| Compound | Symmetry | Method | Result |
|---|---|---|---|
| orthorhombic CuInSn | No. 46 | PET-OMat-S (machine-learned potential) | GH 20.98 GPa; aggregate Young's modulus Y (VRH) 56.33 GPa; ν_VRH 0.342; longitudinal wave velocity of the polycrystalline aggregate 3.325 km s⁻¹; vt (polycrystal) 1.628 km s⁻¹; Debye temperature from elastic constants 198.1 K |
| In2BPSb2 | I-4m2 | PET-OMAD-S (machine-learned potential) | GH 26.94 GPa; aggregate Young's modulus Y (VRH) 70.62 GPa; single-crystal elastic constant C11 95.00 GPa; single-crystal elastic constant C12 36.98 GPa; single-crystal elastic constant C13 49.87 GPa; single-crystal elastic constant C33 98.98 GPa |